Computed values

1. Y6C2N (C2/m): r2SCAN shortest distance from Y to its first shell of neighbours 2.430 Å, longest distance from Y to its first shell of neighbours 2.523 Å
2. La3YSc2O6 (C2/m): r2SCAN shortest distance from Y to its first shell of neighbours 2.141 Å, longest distance from Y to its first shell of neighbours 2.141 Å
3. monoclinic Y5Rh2O12 (C2/m): r2SCAN shortest distance from Y to its first shell of neighbours 2.291 Å, longest distance from Y to its first shell of neighbours 2.393 Å
4. monoclinic YLuCl2Br4 (C2): HSE06+D3 shortest distance from Y to its first shell of neighbours 2.641 Å, longest distance from Y to its first shell of neighbours 2.796 Å